DFT results

Compound	System	Theory	Remark	Gain of s electrons in the atom's sphere (relative to the same atom without the defect)
underdense amorphous InGaZnO$_{4}$ of density 5.53 g/cm³	Ga atom (with a share of the trapped electrons; neighbours O at 1.87, 1.87 and 1.88 Å; nearest metal In at 2.60 Å; 3.42 Å from the defect) at interstitial H (charge -1; as a hydroxyl; nearest metals Zn at 2.3 Å, In at 2.6 Å, Zn at 2.9 Å, In at 2.9 Å and Ga at 2.9 Å)	r2SCAN meta-GGA	a learned potential made the glass; metals trap two of the electrons, and in HSE06 such forms are almost never as stable as charge +1	0.08